Computed values

Crystal & Symmetry & System & Functional & Remark & Result \\
\hline
As$_{2}$Si$_{3}$O$_{9}$ & P6$_{3}$/m, hexagonal & ultrathin sheet, 1-layer & PBE+D3(BJ) & - & effective mass of electrons 5.93 m₀ \\
ordered Sn$_{0.5}$Ge$_{0.5}$Se$_{2}$ & C2/m, monoclinic & ultrathin sheet, 2L & r²SCAN & - & electron affinity (EA) 5.66 eV \\
(11-20) α-Hf surface & - & 6.4 Å thick film & PBE & - & mean nearest-neighbour (NN) spacing 3.023 Å; distance between the top and bottom atomic planes of the slab 4.516 Å; minimum interatomic distance 3.023 Å \\
ordered Cd$_{2}$Sn$_{0.5}$Si$_{0.5}$O$_{4}$ & F-43m, cubic & - & PBEsol & doubtful & reciprocal of the direction-averaged inverse hole effective mass 1.262 m₀ \\